Computed values

Tl2WCl6 in I4/mmm, #139; r²SCAN (remark: the magnetic order is undecided); net magnetic moment μ 0.00 μB/atom
K3AlO3 in C2/m; r²SCAN; K0 46 GPa
LiTeO2Br in P21/m; r²SCAN; shear modulus 18 GPa; Young's modulus 46 GPa
ZrNiZn4 in Pmma, #51, (201) surface plane, no spin; r²SCAN; work function Φ 4.20 eV
CaMgF4 in Cmc21, #36; r²SCAN; ρ_calc 3.15 g/cm³; energy relative to competing phases 63 meV atom⁻¹; cohesive energy per atom 5.20 eV atom⁻¹
C11H15BF2 in P-1, #2; HSE06+D3; E_form -0.38 eV atom⁻¹
MnV2O5 in Cmcm, #63, start: HSE06; spin-polarised G₀W₀@HSE06; onset of empty d states above EC in HSE06-based G0W0 0.00 eV
Mg2Si5N8 in Cc; diffusion Monte Carlo on cohesion (with LDA's fixed nodes); DMC cohesive energy 5.676 eV atom⁻¹
CaLaCrTiO6 in Pc, #7; r2SCAN+U; highest magnetic moment on any atom 2.37 μB; μ0M 0.00 T; energy of the lowest non-ferromagnetic order relative to the ferromagnetic state -11 meV per magnetic atom
Ti3PbC2 in P63/mmc; r²SCAN; K0 157 GPa
PbSc3N2 in P63/mmc, #194, (10-12) surface plane; r2SCAN+rVV10; work function Φ 3.21 eV
Sb2TeSe2 in R-3m; r2SCAN+rVV10; K0 34 GPa
Na2Sn2O3 in I213, #199; HSE06; calculated smallest direct band-gap energy Eg,dir 0.65 eV; calculated band-gap energy (incl. SOC) 0.49 eV
Sc3Ag4Al4 in Immm; r²SCAN; volume per atom 18.4 Å^3/atom
Zn3MnS4 in P3m1; HSE06; net magnetic moment μ 0.00 μB/atom
BaCd in Pm-3m; r²SCAN; volume per atom 38.1 Å^3/atom